Calculated properties

an extra Ti atom in porous organosilicate glass (SiCOH) with two methyl groups to three Si, charge 0, mean over cells' lowest sites by DFT (r2SCAN) (remark: this method missed its lab check; the glass is a bond-switching model) => d_min(Ti–X), X = any neighbouring atom 1.89 Å